Simulation summary

The reaction Ga-O-H* + Ti(OMe)4 → Ga-O-Ti(OMe)3* + MeOH (next cycle's ligand exchange; following O-H* + GaMe3 → O-GaMe2* + CH4 and then O-GaMe2* + H2O → O-GaMe(OH)* + CH4 and then O-GaMe(OH)* + H2O → O-Ga(OH)2* + CH4; the grafted Ga is bonded to one O and one OH of the surface) on (101) surface of α-cristobalite SiO2 with 4.9 Q³ silanols per nm² (1.63 nm² cell) was studied in HSE06-D3(BJ)//r2SCAN+rVV10 with a ωB97M-V cluster correction (remark: r2SCAN+rVV10 missed its lab check on barriers; the reference surface relaxed to a lower form; the starting fragment isn't quite the equation's), where its transition-state energy relative to the separated reactants equals -1.18 eV and its back-reaction barrier from the surface-bound products equals 0.18 eV.
Within rev-vdW-DF2 on r2SCAN+rVV10 geometries, the reaction Ge-Se + H2 → Ge-H + H-Se of one molecule with one Ge-Se bond in amorphous GeSe (lowest found in a search over such bonds) (remark: barely checked against measurements; a learned potential made the glass; probably about 0.2 eV too low, to judge by coupled cluster on molecules; a higher saddle may lie on the way) is found to have a TS energy (relative to the isolated molecule and bare glass) of 0.91 eV.
The etch step (*Si)2(*SiCl)SiCl + Cl(g) → (*Si)2SiCl2 + *SiCl• (Cl• breaking the Si-Si dimer bond; biaxially strained by -2%) on Si(100)-(2×1), with one Cl on each dimer atom (1.14 nm² cell) was studied in HSE06-D3(BJ)//r2SCAN+rVV10 with a ωB97M-V cluster correction (remark: r2SCAN+rVV10 missed its lab check on barriers; a barrierless path may exist; semilocal DFT tends to lower or remove radicals' barriers; the saddle may be that of another motion; without the halogen atom's spin-orbit coupling), where its transition-state energy relative to the separated reactants equals -0.05 eV.